Calculated properties

PET-MAD-S 1.6 (machine-learned potential) predicts that tetragonal AgIn₃P₂Te₂ (space group P-4m2) has an enthalpy of formation of -0.36 eV per atom.

DFT-LDA gives tetragonal GaAl₂N₂Sb (space group I-4m2) a density of electronic states g(E) within roughly 0.2 eV on either side of the Fermi level of 0.456 states/eV per atom.

DD-RSH-CAM predicts that triclinic In₂P₂S₂Te₅Se (space group P1) has a computed Eg of 1.54 eV.

PET-MAD-S 1.6 (machine-learned potential) gives trigonal BaLaAg₂Sb₂ (space group P-3m1) a volume per atom of 29.5 Å³/atom.

DFT (r2SCAN) predicts that trigonal NaAgLiRhH₆ (space group P3m1) has an average high-frequency dielectric constant of 3.701, a static refractive index n(0) averaged over directions of 1.924 and a Δn (ne − no) of -0.301.

DFT-LDA predicts that NbCoCuAl (space group F-43m) has an enthalpy of formation of -0.33 eV per atom.

HSE12s predicts that rhombohedral cesium hexafluoroosmate(V) (space group R-3m) (sheared by +2.4% between the [1-100] and [11-20] axes) (remark: without LO-TO splitting) has an ω_max(Γ) of 714 cm⁻¹.

HISS gives cubic Pt₂CuAl (space group Fm-3m) a volume per atom of 13.7 Å³/atom.